First-principles data

According to r²SCAN+rVV10, melt-quenched amorphous Te0.32Se0.24Sb0.22S0.22 (remark: a learned potential made the glass) has a mass density (ρ) of 5.007 g/cc, a Young modulus of 19.8 GPa, an average distance between bonded atoms of 2.617 Å and a formation energy per atom (E_form) of -0.0510 eV per atom.

At the r2SCAN meta-GGA level, melt-quenched amorphous Hf-Sr-Si-O (cation ratio Hf:Sr:Si = 58:23:19) (remark: a learned potential made the glass) shows a dielectric constant κ (static) of 14.1.

According to r²SCAN with HSE06's shift, amorphous Y41Si22Lu21Hf16 oxide (remark: a learned potential made the glass) has a calculated Eg (Tauc) of 5.54 eV and a n at 633 nm of 1.897.

At the r2SCAN meta-GGA level, melt-quenched amorphous InGaSnOx (In:Ga:Sn = 70:17:13) (remark: a learned potential made the glass) shows a dielectric constant κ (static) of 15.4.

According to r2SCAN meta-GGA, melt-quenched amorphous Ge0.41Te0.31As0.2Se0.08 (remark: a learned potential made the glass) has a dielectric constant κ (static) of 23.4.

According to r²SCAN with HSE06's shift, melt-quenched amorphous Ge0.47Te0.29Se0.15S0.09 (remark: a learned potential made the glass; this method failed a lab check: Tauc gap, between like materials) has a calculated Eg (Tauc) of 0.532 eV.

According to r2SCAN meta-GGA, amorphous Hf69Sc16Ti15 oxide (remark: a learned potential made the glass) has a dielectric constant κ (static) of 19.9.

According to a learned potential, melt-quenched amorphous Se0.645As0.24Si0.115 has a mass density (ρ) of 3.811 g/cc, a number density (ρN) of 31.81 atoms/nm³ and a ⟨r⟩ of 2.473.